DFT results

Q: What does r2SCAN give for Sr2Rh4ZnAs3 (P-4m2)?
A: The plasma frequency along the a axis is 3.7 eV and the plasma energy along the c axis is 3.5 eV.

Task: estimate the r2SCAN result for Sr2Ca(AsO4)2 (R-3m) (remark: has imaginary modes; without LO-TO splitting).
Answer: highest Γ-point phonon frequency 920 cm^-1

Task: estimate the r2SCAN result for Na2SiO3 (Cmc21) (at 300 K).
Answer: upper cut-off frequency enclosing 50% of the integrated spectral thermal conductivity κ(ω) for 100 nm grains 96 cm^-1 and upper cut-off frequency enclosing 90% of the integrated spectral thermal conductivity κ(ω) for 100 nm grains 353 cm^-1

Task: estimate the r2SCAN result for SrP2O6 (P21/c).
Answer: centre wavenumber of the strongest Raman band 695 cm^-1, integrated intensity of the strongest Raman line as a percentage of the total 24, scattering efficiency of the strongest Raman line 37 ×10⁻⁹ per cm per sr, Raman efficiency summed over all modes 160 ×10⁻⁹ per cm per sr and average electronic contribution to the dielectric constant 2.45